B–O bond breaking by OH⁻(aq) in the B(OH)2-OSi(OH)3 cluster model of borosilicate glass, etchant 1 mol dm⁻³, 1 additional explicit solvent water, associative mechanism by ωB97M-V/C-PCM//B3LYP-D4 (remark: this method missed its lab check; with so few waters the separated reactants lie too high, so the etchant seems too reactive) -> ΔG(separated reactants → reactant complex) at 25 °C -59.6 kJ/mol, G_rel of the 1st TS (B–O formation with 2-fold H transfer, 25 °C, separated reactants as reference) -13.4 kJ/mol, ΔG(INT) vs. separated reactants (adduct, 25 °C) -68.1 kJ/mol, ΔG of TS2 vs. separated reactants (B–O cleavage, 25 °C) -16.6 kJ/mol, ΔG(separated reactants → product complex) at 25 °C -65.2 kJ/mol
the aqueous cleavage of the Si-Ge bond of Si(OH)3-GeH3 (a cluster model of SiGe) by HF2⁻ with NH4⁺, 3 further explicit waters, etchant at 1 mol/L, its parts already together, associative path by ωB97M-V/C-PCM//B3LYP-D4 (remark: this method missed its lab check) -> ΔG(separated reactants → reactant complex) at 25 °C 7.6 kJ/mol, ΔG of TS1 for Si-F bond formation at 25 °C with respect to the separate reactants 49.3 kJ/mol, ΔG(INT1, adduct) at 25 °C relative to separated reactants 27.5 kJ/mol, ΔG of TS2 vs. separated reactants (Si–Ge cleavage, 25 °C) 36.2 kJ/mol, Gibbs free energy of the second intermediate (bond cleaved, new group on the central atom) relative to the separated reactants at 25 °C 21.1 kJ/mol, ΔG(TS3, 2 H transfers) vs. separated reactants at 25 °C 32.8 kJ/mol